First-principles data

| Formula | Functional | Remark | Result |
|---|---|---|---|
| GaSb(100) grown on CaSe(100), fit 2 | r2SCAN+rVV10 | - | work of separation per unit area 0.670 J/m2; minimum interfacial distance 2.69 angstrom; interface dipole Δ 1.15 eV |
| Pr2O2Te(101) grown on GaAs(111)B, fit 2 | r2SCAN+rVV10 | - | work of separation per unit area 1.25 J/m2; minimum interfacial distance 1.89 angstrom; interface dipole Δ -3.06 eV |
| Fm-3m NaH(100) on P-3m1 BaMg2Bi2(0001), fit 2 | r2SCAN+rVV10 | - | work of separation per unit area 0.501 J/m2; minimum interfacial distance 1.98 angstrom; interface dipole Δ -1.41 eV |
| Pt3Si(110) grown on Ru(10-11), fit 2 | r2SCAN+rVV10 | - | work of separation per unit area 4.82 J/m2; minimum interfacial distance 2.51 angstrom; contact potential difference V_CPD 0.439 eV |
| P213 RuSi(110) on F-43m AlP(110) | r2SCAN+rVV10 | - | work of separation per unit area 2.01 J/m2; minimum interfacial distance 2.22 angstrom; interface dipole Δ 0.652 eV |
| TiB(001) grown on TiN(100) | r2SCAN+rVV10 | - | work of separation per unit area 4.33 J/m2; minimum interfacial distance 1.48 angstrom; contact potential difference V_CPD 1.05 eV |
| Na(100) grown on Ti5Si4(001) | r2SCAN+rVV10 | - | work of separation per unit area 1.26 J/m2; minimum interfacial distance 2.89 angstrom; contact potential difference V_CPD -1.72 eV |
| AgMg(110) coating on Nb2C(01−11) | r2SCAN+rVV10 | - | interface separation energy 2.37 J/m2; work of adhesion (limited to the metal's work of cohesion) 2.18 J/m2; contact angle 0 degrees; interlayer distance at the interface 2.25 angstrom |
| I41/amd HfSiO4(101) on F-43m ZnS(110) | r2SCAN+rVV10 | - | work of separation per unit area 0.942 J/m2; minimum interfacial distance 2.05 angstrom; interface dipole Δ -1.25 eV |
| PbTi3O7(001) grown on In2Si2O7(110) | r2SCAN+rVV10 | - | work of separation per unit area 1.13 J/m2; minimum interfacial distance 1.94 angstrom; interface dipole Δ -0.180 eV |
| Pt(100) grown on NaAlF4(010) | r2SCAN+rVV10 | this method failed a lab check: work of separation | work of separation per unit area 0.398 J/m2 |
| C2/m NbSb2(001) on Pm-3m SrMg(110) | r2SCAN+rVV10 | - | work of separation per unit area 2.18 J/m2; minimum interfacial distance 2.87 angstrom; contact potential difference V_CPD 1.74 eV |
| Fm-3m Au(111) on P-421c Pd4S(100) | r2SCAN+rVV10 | - | work of separation per unit area 2.95 J/m2; minimum interfacial distance 2.72 angstrom; contact potential difference V_CPD 0.429 eV |
| PtSe2(0001) grown on LaCuO2(01-12) | r2SCAN+rVV10 | this method failed a lab check: work of separation | work of separation per unit area 0.439 J/m2 |
| SrV2O6(100) grown on GeSb2Te4(0001) | r2SCAN+rVV10 | - | work of separation per unit area 0.202 J/m2; minimum interfacial distance 2.90 angstrom; interface dipole Δ 1.73 eV |
| Pt2Ge(10-10) grown on Bi2Te2S(0001) | r2SCAN+rVV10 | this method failed a lab check: work of separation | work of separation per unit area 0.849 J/m2 |
| Sr3Sn2O7(100) grown on Ge(110), fit 2 | r2SCAN+rVV10 | - | work of separation per unit area 0.743 J/m2; minimum interfacial distance 1.91 angstrom; interface dipole Δ -2.78 eV |
| KYS2(0001) grown on ThO2(111) | r2SCAN+rVV10 | - | work of separation per unit area 0.235 J/m2; minimum interfacial distance 2.86 angstrom; interface dipole Δ -0.152 eV |
| Ge(110) grown on LiRhO2(10-14) | r2SCAN+rVV10 | - | work of separation per unit area 1.77 J/m2; minimum interfacial distance 1.89 angstrom; interface dipole Δ 0.405 eV |
| LaSe(100) grown on HfH2(101) | r2SCAN+rVV10 | - | work of separation per unit area 1.15 J/m2; minimum interfacial distance 2.37 angstrom; contact potential difference V_CPD -1.52 eV |
| Fm-3m Au(100) on I4/mmm Nd2O2Te(103), fit 3 | r2SCAN+rVV10 | this method failed a lab check: work of separation | work of separation per unit area 1.22 J/m2 |
| P63/mmc Ti3Al(0001) on P-3m1 BaMg2P2(0001) | r2SCAN+rVV10 | this method failed a lab check: work of separation | work of separation per unit area 1.69 J/m2 |
| BeO(10-10) grown on PbSe(100) | r2SCAN+rVV10 | - | work of separation per unit area 0.813 J/m2; minimum interfacial distance 2.50 angstrom; interface dipole Δ 0.237 eV |
| VN(100) grown on Mg2Ge(110) | r2SCAN+rVV10 | this method failed a lab check: work of separation | work of separation per unit area 1.08 J/m2 |